Mg2La3In [P4/mmm, #123] by BEEF-vdW (remark: doubtful: the average over energy may be far from the value at the Fermi level itself, and can even change the other way) -> electronic DOS in a window of about ±0.2 eV centered on the Fermi energy 1.276 states/eV per atom